Computed values

Task: estimate the r2SCAN+rVV10 result for GaEt3 adsorbed on bare In0.5Ga0.5As(110) (molecular adsorption, coverage 0.69 nm⁻²) (remark: the alloy is an ordered stand-in).
Answer: net Bader charge on the adsorbate -0.12 e and vacuum level shift on adsorption -0.14 eV

Q: What does r2SCAN give for V at the (11-22)[1-100] symmetric tilt grain boundary of hcp Ru (replacing Ru at the most open boundary site, coverage of one solute atom per 0.95 nm²) (remark: this method missed its lab check)?
A: The segregation energy from a substitutional site in bulk Ru (negative if bound) is -0.09 eV.

Task: estimate the rev-vdW-DF2//r2SCAN+rVV10 result for the reaction NH2(g) + H* → NH3(g) (abstraction by a radical) at a surface C atom on H-covered diamond(110) (1.07 nm² cell) (remark: not checked against measurements).
Answer: adsorption energy before reaction (negative if bound) -0.26 eV, reaction energy (from the separated reactants to the separated products) -0.69 eV, reaction energy (from the separated reactants to the adsorbed products, before desorption) -0.92 eV and desorption energy of the gaseous product 0.23 eV

Task: estimate the HSE06 result for the F_C–Ga_Si pair in 4H-SiC (4H polytype, charge +1, spin 1/2, on the hexagonal site of Si and the quasi-cubic site of C, about C1 symmetry, nucleus: Si with 4 C at 1.87 to 1.90 Å, 2.92 Å from the atom with the most spin) (remark: this charge is never the stable one; rough, as it's sensitive to the k-mesh; the isotropic part lacks core polarization).
Answer: isotropic ²⁹Si hyperfine coupling a -38.9 MHz and axial ²⁹Si hyperfine coupling b (A∥ = a + 2b) -1.77 MHz